First-principles data

We ran r2SCAN on Hf2SeBr5 in Amm2 and found that its ω_p,max/ω_p,mid (r2SCAN) is 11.6.
When Cs2Au2Cl5 in I-42m is calculated with r2SCAN, the ω_p,max/ω_p,mid (r2SCAN) is 13.8.
We ran r2SCAN on Cs2AuCl4 in P-1 and found that its ω_p,max/ω_p,mid (r2SCAN) is 13.8.